## LiHCO3·H2O (space group P1)
r2SCAN+rVV10 results
net moment: 0.00 μB per atom

## Co2FeSb3O12 (space group I41md)
r2SCAN+U results
net moment: 0.00 μB per atom

## LiMg2AlGe2 (space group P-4m2)
r²SCAN results
net moment: 0.00 μB per atom

## BaYCuFeO5 (space group P4/nmm)
r²SCAN results
net moment: 0.00 μB per atom